Calculated properties

| crystal | space group | method | average Y Bader charge [e] | average Fe Bader charge [e] | average Rh Bader charge [e] | average Ga Bader charge [e] |
|---|---|---|---|---|---|---|
| Ga₄RhFeY₂ | Amm2, no. 38 | DFT (r2SCAN) | 1.65 | -0.36 | -1.23 | -0.43 |